CuH (space group P63mc), (11-20) surface, 7.1 Å film by DFT (PBEsol) -> valence band maximum below the vacuum level 4.55 eV
BiCaLi (100) surface (space group Pnma, No. 62), film thickness 3.8 Å by HSE06 hybrid DFT -> valence band maximum below the vacuum level 3.26 eV
CaCdHP (112̄0) surface (space group P6₃mc, No. 186), film thickness 6.3 Å by HISS -> valence band maximum below the vacuum level 5.14 eV
WMo2S6 (space group Cm), sheet, 1 layer by rev-vdW-DF2 -> valence band maximum below the vacuum level 6.09 eV
Cl₂Co₂O₃Te, O-site N (site 2 of 2) in a sheet, sublattice concentration 1/12 by DFT (PBEsol) (remark: doubtful) -> valence band maximum below the vacuum level 5.97 eV
CdHgS₂ (010) surface (space group Pmc2₁, No. 26), film thickness 7.2 Å by r²SCAN+rVV10 -> valence band maximum below the vacuum level 6.05 eV
nickel metavanadate (010) surface (space group Amm2, No. 38), film thickness 5.3 Å by r2SCAN meta-GGA -> valence band maximum below the vacuum level 7.84 eV
AlAsGaSb (010) surface (space group Pmm2, No. 25), film thickness 18.8 Å by DFT (PBEsol) -> valence band maximum below the vacuum level 4.70 eV
rubidium ozonide (001) surface (space group P2₁/c, No. 14), film thickness 7.4 Å by r2SCAN meta-GGA -> valence band maximum below the vacuum level 4.33 eV
As₂F₁₂Mn (space group P1̄, No. 2), 2D sheet, 2-layer-thick film by r2SCAN meta-GGA -> valence band maximum below the vacuum level 8.58 eV
Se₈SiTa₄ (001) surface (space group F4̄3m, No. 216), film thickness 10.3 Å by r²SCAN+SOC -> valence band maximum below the vacuum level 4.47 eV
BrMgSbSe₂, (110) surface slab, around 11 Å in thickness, indices relative to the ordered structure's axes, outermost Br exchanged for I by WC -> valence band maximum below the vacuum level 5.74 eV
TlNiO3 (space group Pnma), (001) surface, 5.2 Å film by HISS -> valence band maximum below the vacuum level 7.66 eV
PtTeCl2 (space group P-1), sheet, 4 layers by TASK -> valence band maximum below the vacuum level 7.12 eV
At₂Sn (space group P6₃mc, No. 186), 2D sheet, 1 layer thick by r²SCAN+rVV10 -> valence band maximum below the vacuum level 5.57 eV
GeSn (0001) surface (space group P6₃/mmc, No. 194), 7.1 Å slab, dangling bonds saturated with H by HSE06 hybrid DFT -> valence band maximum below the vacuum level 4.87 eV